{"formula": "dimer-reconstructed Si(100)-(2×1) surface with each dimer atom capped by one F", "case": "etch step (*Ge)2SiF2 + F(g) → (*Ge)SiF3 + *Ge• (F• breaking the Si-Ge back bond, from the Si side; once the site has reacted with 1 F2; Ge in place of three of the site's Si neighbours), simulation cell with a 1.18 nm² cross-section parallel to the surface", "xc": "HSE06-D3(BJ)//r²SCAN+rVV10", "remark": "this method missed its lab check on barriers; a barrierless path may exist; its electronic state is in doubt; semilocal DFT tends to lower or remove radicals' barriers; the path was followed in a higher electronic state; the saddle covers only a later part of the step", "Ea from the initial state of the path [eV]": 0.02, "ΔETS (relative to the separated reactants) [eV]": -3.04}
{"formula": "bare silicon (001) wafer surface, 2×1 reconstructed", "case": "reaction Si3H8(g) → SiH(SiH3)2* + H* (dissociative adsorption; SiH(SiH3)2 goes to the Ge atom and H to the Si atom) at the two atoms of one dimer (bare Si and bare Ge), cell cross-section 2.36 nm² parallel to the surface", "xc": "HSE06-D3(BJ)//r²SCAN+rVV10", "remark": "r2SCAN+rVV10 missed its lab check on barriers", "activation barrier relative to the adsorbed state [eV]": 0.35, "energy of the transition state above the separated reactants [eV]": -0.74, "barrier for the reverse reaction [eV]": 2.03, "overall activation energy, largest rise from any state to a later one [eV]": 0.35}
{"formula": "α-cristobalite SiO₂(101) surface with 2.4 trimethylsiloxy groups/nm² and 2.4 OH/nm²", "case": "etch step (*O)Si(CH3)3 + COF2(g) → (*O)SiF(CH3)2 + CH3(COF)(g) (COF2 replacing CH3), simulation cell with a 1.63 nm² cross-section parallel to the surface", "xc": "rev-vdW-DF2//r²SCAN+rVV10", "remark": "r2SCAN+rVV10 missed its lab check on barriers; the saddle may be that of another motion", "activation barrier relative to the adsorbed state [eV]": 1.43, "ΔETS (relative to the separated reactants) [eV]": 1.17, "activation energy of the reverse reaction, measured from the adsorbed products [eV]": 3.63, "overall barrier including desorption (largest rise from any state to a later one) [eV]": 1.43}
{"formula": "non-crystalline HfO₂ with 6.7 surface OH groups per square nanometer", "case": "reaction MoCl5 → MoCl4* + Cl* at a full inhibitor layer of aniline (bound by aniline + OH* → C6H6N* + H2O; 4.2 per nm²), cell footprint 1.19 nm²", "xc": "r²SCAN+rVV10", "remark": "not checked against measurements; an unconfirmed saddle; one patch of a glass that a learned potential made; the adsorbed precursor is ionized, so this holds only at about one per cell", "activation energy from the adsorbed state [eV]": 1.72}
{"formula": "O-covered Pt(111) (8.4 O atoms per nm² on the terrace)", "case": "etch step *PtO + *O → PtO2(g) (the Pt is an adatom, and takes O from the terrace), simulation cell with a 1.07 nm² cross-section parallel to the surface", "xc": "rev-vdW-DF2//r²SCAN+rVV10", "remark": "not checked against measurements; the saddle may be that of another motion", "activation energy [eV]": 0.42, "activation energy of the reverse reaction, measured from the adsorbed products [eV]": 1.66, "overall barrier including desorption (largest rise from any state to a later one) [eV]": 1.55}
{"formula": "a-Al₂O₃ surface covered with fluorine at 7.2 atoms/nm²", "case": "reaction F* + RuO4 → RuO4F* (bound by one of its O in the place of that F), cell footprint 1.11 nm²", "xc": "rev-vdW-DF2//r²SCAN+rVV10", "remark": "r2SCAN+rVV10 missed its lab check on barriers; one patch of a glass that a learned potential made; the slab has a lower form", "activation energy from the adsorbed state [eV]": 1.06, "saddle-point energy relative to the isolated reactants [eV]": 0.30}
{"formula": "otherwise clean Si(001)-2×1, with one C atom just under the site", "case": "reaction GeH3* → GeH2* + H* (decomposition of an adsorbed fragment; the group's H moves to a surface Si atom that is three or more bonds from its site, and its Ge atom bonds to a surface Si atom that is two bonds from its site) at the two atoms of one dimer (Si-GeH3 and Si-H), 2.36 nm² cell", "xc": "rev-vdW-DF2//r²SCAN+rVV10", "remark": "r2SCAN+rVV10 missed its lab check on barriers; other bonds change too", "activation energy [eV]": 0.69, "barrier for the reverse reaction [eV]": 2.13}
{"formula": "amorphous Si₃N₄ surface with 4.3 NH₂ nm⁻² and 4.3 NH nm⁻²", "case": "reaction C2H3O2* + H2 → AcOH + H* at a full inhibitor layer of acetic acid (bound by AcOH + NH2* → C2H3O2* + NH3; 4.3 per nm²), cell footprint 1.16 nm²", "xc": "HSE06-D3(BJ)//r²SCAN+rVV10", "remark": "r2SCAN+rVV10 missed its lab check on layers' densities and losses; its edge-sharing tetrahedra may be unusually reactive; one patch of a glass that a learned potential made; the slab has a lower form", "activation energy from the adsorbed state [eV]": 2.01, "saddle-point energy relative to the isolated reactants [eV]": 1.91, "adsorbed-product state energy with respect to the isolated reactants [eV]": 0.23, "E(separated products) − E(separated reactants) [eV]": 0.94, "energy cost of desorbing the volatile by-product [eV]": 0.71}